{"compound": "P63/mmc Zr(10-10) grown on I4/mcm Ir3Si(101)", "method": "r2SCAN+rVV10", "work of separation (WoS) [J/m^2]": 5.35, "shortest nearest-neighbour distance across the interface [angstrom]": 2.51, "interfacial contact potential [eV]": -1.35}
{"compound": "P21/c La2Si2O7(011)/I41/amd TiO2(112) heterostructure, coincidence cell 2", "method": "r2SCAN+rVV10 with HSE06 band edges", "valence band offset ΔE_v (positive if lower in TiO2) [eV]": 0.458, "conduction band offset ΔE_c (positive if lower in TiO2) [eV]": 3.81}
{"compound": "F-43m BeTe(110) on F-43m InP(110)", "method": "r2SCAN+rVV10", "work of separation (WoS) [J/m^2]": 1.45, "shortest nearest-neighbour distance across the interface [angstrom]": 2.13, "interface dipole Δ [eV]": 0.0523}
{"compound": "HfN on Ga2AsP(001)", "method": "DFT-r2SCAN", "specific interface energy γ_i [J/m^2]": 1.15}
{"compound": "Pm-3m NdB6(111) grown on P3121 BaZnO2(0001)", "method": "r2SCAN+rVV10", "shortest nearest-neighbour distance across the interface [angstrom]": 1.48, "interface dipole Δ [eV]": 1.81}
{"compound": "P63/mmc MnSb(10-10) on Fm-3m NaBr(110)", "method": "r2SCAN+rVV10", "remark": "this method failed a lab check: work of separation", "work of separation (WoS) [J/m^2]": 0.475}
{"compound": "Pm-3m K3AuO(110)/P-4m2 AlInAs2(100) [zincblende (110)] heterostructure", "method": "r2SCAN+rVV10 with HSE06 band edges", "valence band offset ΔE_v (positive if lower in AlInAs2) [eV]": 0.629, "conduction band offset ΔE_c (positive if lower in AlInAs2) [eV]": 0.639}
{"compound": "film of TaTi on a-HfO2", "method": "r2SCAN with HSE06 band edges", "remark": "a learned potential made the glass; doubtful", "Φ_Bp [eV]": 4.13}
{"compound": "InAs(100)–W interface", "method": "r2SCAN with HSE06 band edges", "remark": "this method failed a lab check: a barrier's change between two contacts on one III–V crystal; this method failed a lab check: a barrier's change between two nitrides or other such compounds on Si or Ge", "Φ_Bn [eV]": -0.415, "Φ_Bp [eV]": 0.665}
{"compound": "P21/c Ba2TiO4(10-1) grown on Fd-3m La2Zr2O7(110)", "method": "r2SCAN+rVV10", "work of separation (WoS) [J/m^2]": 0.968, "shortest nearest-neighbour distance across the interface [angstrom]": 2.04, "interface dipole Δ [eV]": -0.832}
{"compound": "1L-AlOCl/1L-GaSe", "method": "HSE06 with r2SCAN's spin-orbit shift", "computed energy gap of GaSe [eV]": 2.98, "computed energy gap of AlOCl [eV]": 7.51}
{"compound": "P212121 BaGeO3(001) grown on I-42m Cu2ZnSiTe4(001)", "method": "r2SCAN+rVV10", "work of separation (WoS) [J/m^2]": 0.604, "shortest nearest-neighbour distance across the interface [angstrom]": 1.96, "interface dipole Δ [eV]": -1.39}
{"compound": "Fm-3m Pt(110) grown on R3m CsGeI3(11-20)", "method": "r2SCAN+rVV10", "shortest nearest-neighbour distance across the interface [angstrom]": 2.34, "interface dipole Δ [eV]": -0.0460}
{"compound": "LaAu4In2", "space_group": "I4/mmm, tetragonal", "method": "DFT-r2SCAN", "computed energy gap [eV]": 0.00}
{"compound": "P4/nmm CaHBr(001)/Fd-3m ZnAl2O4(100) heterostructure", "method": "r2SCAN+rVV10 with HSE06 band edges", "valence band offset ΔE_v (positive if lower in ZnAl2O4) [eV]": 1.18, "conduction band offset ΔE_c (positive if lower in ZnAl2O4) [eV]": 0.290}
{"compound": "Pm-3m Sc3InN(111) grown on R-3m RbDyO2(0001), coincidence cell 2", "method": "r2SCAN+rVV10", "shortest nearest-neighbour distance across the interface [angstrom]": 3.18, "interface dipole Δ [eV]": 3.30}
{"compound": "P42/mnm GeO2(100)/R-3m Bi2Te2Se(0001) heterostructure", "method": "r2SCAN+rVV10 with HSE06 band edges", "valence band offset ΔE_v (positive if lower in Bi2Te2Se) [eV]": -3.40, "conduction band offset ΔE_c (positive if lower in Bi2Te2Se) [eV]": 0.0524}
{"compound": "P-3m1 La2O2Se(0001)/Fd-3m Ge(111) heterostructure", "method": "r2SCAN+rVV10 with HSE06 band edges", "valence band offset ΔE_v (positive if lower in Ge) [eV]": -2.06, "conduction band offset ΔE_c (positive if lower in Ge) [eV]": 0.527}
{"compound": "monolayer Bi2Se3/Ru(0001) interface", "method": "r2SCAN+rVV10", "work per unit area to rigidly separate the interface [J/m^2]": 1.81, "interfacial spacing [angstrom]": 2.18, "WF of the contact [eV]": 5.14, "vacuum level change (sheet-covered minus bare surface) [eV]": -0.422}
{"compound": "Fm-3m NaBr(100)/Pnma Ca2SiO4(100) heterostructure", "method": "r2SCAN+rVV10 with HSE06 band edges", "valence band offset ΔE_v (positive if lower in Ca2SiO4) [eV]": -0.0142, "conduction band offset ΔE_c (positive if lower in Ca2SiO4) [eV]": -0.607}
{"compound": "1L-SnO/1L-SnSe2", "method": "HSE06 with r2SCAN's spin-orbit shift", "computed energy gap of SnSe2 [eV]": 1.45, "computed energy gap of SnO [eV]": 3.96}
{"compound": "R-3m B6P(10-11) contacted by R-3m Bi(01-15)", "method": "r2SCAN+rVV10 with HSE06 band edges", "remark": "this method failed a lab check: a barrier's change between two metals on one substrate", "Φ_Bn [eV]": 1.72, "Φ_Bp [eV]": 1.48}
{"compound": "YFe2Si2(116) surface", "space_group": "I4/mmm, tetragonal", "method": "DFT-r2SCAN", "γ_surf [J/m^2]": 1.81}
{"compound": "La3YO6", "space_group": "R-3", "method": "DFT-r2SCAN", "computed energy gap [eV]": 4.32}